We ran r2SCAN on Bi2PtLi5 [P-4m2] (wavelength: 633, thickness: 10) and found that its b* component in CIE L*a*b* color space is -9, its metric chroma (C*) is 9, its flat-surface absorptance averaged over the solar spectrum is 57 %, its T_vis (daylight, 10 nm thick film) is 48 %, its spectral width of the hyperbolic region is 0.00 eV and its reflectivity difference ΔR between polarisations at λ = 633 nm is 5 points.
We ran HSE06 on MoNbNaO6 [R3] and found that its calculated minimum direct energy gap is 3.65 eV.